formula	space group	case	method	remark	result
polar orthorhombic hafnium oxide	Pca2₁	F_O–Ti_Hf, ground-state structure at each charge state q	HSE	the supercell may bias an open shell's anisotropy; not checked against measurements	formation energy change ΔE_form of the defect in charge state 0 for a -1.5% hydrostatic change in cell volume -27 meV; formation energy change ΔE_form of the defect in charge state 0 for a +1.5% hydrostatic change in cell volume 14 meV; strain-induced shift in formation energy under -2% in-plane biaxial strain on (001), charge state q = 0 -108 meV; strain-induced shift in formation energy under +2% in-plane biaxial strain on (001), charge state q = 0 8 meV; change in defect formation energy at -1% strain under uniaxial stress along [100], charge state 0 -15 meV; change in defect formation energy at +1% strain under uniaxial stress along [100], charge state 0 7 meV
zircon-type hafnium silicate	-	point defect Hᵢ, ground-state structure at each charge state q	HSE	not checked against measurements	E_f(strained) − E_f(unstrained) for q = -1 at EF = E_VBM, hydrostatic ΔV/V0 = -1.5% 59 meV; E_f(strained) − E_f(unstrained) for q = -1 at EF = E_VBM, hydrostatic ΔV/V0 = +1.5% -63 meV; E_form(ε_biax = -2%) − E_form(ε_biax = 0), (001) plane, q = -1, EF = EV -44 meV; E_form(ε_biax = +2%) − E_form(ε_biax = 0), (001) plane, q = -1, EF = EV 27 meV; strain-induced shift in formation energy for the lowest-energy defect orientation, uniaxial stress along [100], -1% strain, q = -1, EF = E_VBM -34 meV; strain-induced shift in formation energy for the lowest-energy defect orientation, uniaxial stress along [100], +1% strain, q = -1, EF = E_VBM -14 meV
zirconium silicate (ZrSiO₄)	I4₁/amd	point defect V_O, ground-state structure at each charge state q	HSE	not checked against measurements	formation energy change ΔE_form of the defect in charge state 0 for a -1.5% hydrostatic change in cell volume -74 meV; formation energy change ΔE_form of the defect in charge state 0 for a +1.5% hydrostatic change in cell volume 61 meV; strain-induced shift in formation energy under -2% in-plane biaxial strain on (001), charge state q = 0 -122 meV; strain-induced shift in formation energy under +2% in-plane biaxial strain on (001), charge state q = 0 40 meV; strain-induced shift in formation energy for the lowest-energy defect orientation, uniaxial stress along [100], -1% strain, q = 0 -30 meV; strain-induced shift in formation energy for the lowest-energy defect orientation, uniaxial stress along [100], +1% strain, q = 0 13 meV
zinc blende gallium arsenide	F4̄3m	O_As–V_Ga, ground-state structure at each charge state q	HSE	-	formation energy change ΔE_form of the defect in charge state 0 for a -1.5% hydrostatic change in cell volume -205 meV; formation energy change ΔE_form of the defect in charge state 0 for a +1.5% hydrostatic change in cell volume 180 meV; change in defect formation energy at -2% biaxial strain in the (001) plane, most favorable orientation, charge state 0 -376 meV; change in defect formation energy at +2% biaxial strain in the (001) plane, most favorable orientation, charge state 0 218 meV; strain-induced shift in formation energy for the lowest-energy defect orientation, uniaxial stress along [110], -1% strain, q = 0 -140 meV; strain-induced shift in formation energy for the lowest-energy defect orientation, uniaxial stress along [110], +1% strain, q = 0 10 meV
diamond cubic silicon	Fd3̄m	point defect C_Si, ground-state structure at each charge state q	HSE	-	formation energy change ΔE_form of the defect in charge state 0 for a -1.5% hydrostatic change in cell volume -240 meV; formation energy change ΔE_form of the defect in charge state 0 for a +1.5% hydrostatic change in cell volume 231 meV; strain-induced shift in formation energy under -2% in-plane biaxial strain on (001), charge state q = 0 -409 meV; strain-induced shift in formation energy under +2% in-plane biaxial strain on (001), charge state q = 0 381 meV; change in defect formation energy at -1% strain under uniaxial stress along [110], charge state 0 -93 meV; change in defect formation energy at +1% strain under uniaxial stress along [110], charge state 0 91 meV
zinc blende gallium phosphide	-	O_P–V_Ga, ground-state structure at each charge state q	HSE	not checked against measurements	E_f(strained) − E_f(unstrained) for q = -1 at EF = E_VBM, hydrostatic ΔV/V0 = -1.5% -198 meV; E_f(strained) − E_f(unstrained) for q = -1 at EF = E_VBM, hydrostatic ΔV/V0 = +1.5% 172 meV; strain-induced change in formation energy of the defect in charge state -1 with the Fermi level at the valence band maximum, most favourable orientation, (001) biaxial strain of +2% 39 meV; strain-induced shift in formation energy for the lowest-energy defect orientation, uniaxial stress along [110], -1% strain, q = -1, EF = E_VBM -202 meV; strain-induced shift in formation energy for the lowest-energy defect orientation, uniaxial stress along [110], +1% strain, q = -1, EF = E_VBM -13 meV
4H-SiC	P63mc	Mn on Si's site, in its lowest form at each charge	HSE	not checked against measurements	formation energy change ΔE_form of the defect in charge state 0 for a -1.5% hydrostatic change in cell volume 70 meV; formation energy change ΔE_form of the defect in charge state 0 for a +1.5% hydrostatic change in cell volume -71 meV; strain-induced shift in formation energy under -2% in-plane biaxial strain on (001), charge state q = 0 7 meV; strain-induced shift in formation energy under +2% in-plane biaxial strain on (001), charge state q = 0 -60 meV; change in defect formation energy at -1% strain under uniaxial stress along [100], charge state 0 1 meV; change in defect formation energy at +1% strain under uniaxial stress along [100], charge state 0 -12 meV
theta-alumina	-	Si_Al–V_O, ground-state structure at each charge state q	HSE	the supercell may bias an open shell's anisotropy; not checked against measurements	formation energy change ΔE_form of the defect in charge state 0 for a -1.5% hydrostatic change in cell volume -55 meV; formation energy change ΔE_form of the defect in charge state 0 for a +1.5% hydrostatic change in cell volume 47 meV; strain-induced shift in formation energy under -2% in-plane biaxial strain on (001), charge state q = 0 -166 meV; strain-induced shift in formation energy under +2% in-plane biaxial strain on (001), charge state q = 0 94 meV; change in defect formation energy at -1% strain under uniaxial stress along [100], charge state 0 36 meV; change in defect formation energy at +1% strain under uniaxial stress along [100], charge state 0 -39 meV